Calculated properties

1. BSb, ultrathin sheet, 180°-twisted bilayer, Sb-on-Sb stacking: rev-vdW-DF2 (remark: doubtful) spacing of the two layers' centres 3.947 Å